First-principles data

Crystal, Symmetry, Theory, Result
monoclinic Y3Pd7Si4, C2/m, r²SCAN, n(Y 4d) per atom summed over filled states 2.1; barycentre of the filled part of the Y 4d band referenced to the Fermi energy -2.82 eV; n(Pd 4d) per atom summed over filled states 9.2; barycentre of the filled part of the Pd 4d band referenced to the Fermi energy -3.71 eV; n(Si 3p) per atom summed over filled states 2.9; barycentre of the filled part of the Si 3p band referenced to the Fermi energy -3.47 eV
Ba5B4TeO14, P4/mnc, r²SCAN, n(Ba 5p) per atom summed over filled states 5.9; centre of gravity of the occupied Ba 5p states with respect to the top of the valence band -10.36 eV; n(B 2p) per atom summed over filled states 1.1; centre of gravity of the occupied B 2p states with respect to the top of the valence band -4.03 eV; n(Te 5s) per atom summed over filled states 0.7; centre of gravity of the occupied Te 5s states with respect to the top of the valence band -9.85 eV